According to HSE06, CaCuAs [P4/nmm] has a calculated band gap of 0.42 eV.
At the HSE06 level, MgGa [R-3m, no. 166] shows a calculated band gap of 0.00 eV.
According to HSE06+D3(BJ), SnHfV<sub>2</sub>S<sub>8</sub> [P2/m, no. 10] (constrained to the SnHfNb<sub>2</sub>S<sub>8</sub> lattice) (remark: doubtful: the cell isn't fully relaxed) has a calculated band gap of 0.00 eV.
According to r²SCAN+D3(BJ), SnPtS<sub>3</sub>Te [Pm, no. 6] has a volume of 23.2 Å³ per atom.
According to r²SCAN+rVV10, AgCr<sub>2</sub>BiBr<sub>8</sub> [I422, no. 97] (remark: not the ground state) has a hole mass (harmonic mean over directions) of 5.003 m_e and a largest spin moment on one atom of 3.668 μB.
At the HSE12 level, ZrSi2-type HfSi<sub>2</sub> shows a density of states within about 0.2 eV of the Fermi level of 0.219 states/eV per atom.
At the PBEsol level, Mg<sub>3</sub>ZnO<sub>4</sub> [R-3m, no. 166] shows a volume of 9.4 Å³ per atom.
According to r2SCAN, TiZrSn2P2 [P4mm] (remark: without LO-TO splitting) has a top optical phonon of 300 cm⁻¹.
According to PBEsol, Ag<sub>2</sub>HfCl<sub>6</sub> [R-3, no. 148] has a bulk modulus of 15 GPa.
At the PBEsol level, BaSr3Pt2I2 [Pm] shows a density of states within about 0.4 eV of the Fermi level of 0.431 states/eV per atom, a shear modulus (Hill average) of 15.55 GPa, a Young's modulus (Hill average) of 40.22 GPa, a highest zone-centre vibration of the computed cell of 142.0 cm⁻¹, an energy of mixing from Sr2PtI and Ba2PtI in the P21/m structure of 13.00 meV/atom and a Poisson's ratio (Hill average) of 0.293.
According to r2SCAN, Cd<sub>3</sub>Mg<sub>2</sub>Se<sub>5</sub> [R3m, no. 160] has a calculated band gap of 1.52 eV.
At the PBEsol level, Re<sub>3</sub>S<sub>3</sub>SeTe<sub>2</sub> [Cm, no. 8] shows a net moment of 0.10 μB per atom.